BiAsO4 (space group I41/a), +2% biaxial strain in the (001) plane, other dimensions held by PBE -> computed band gap 2.60 eV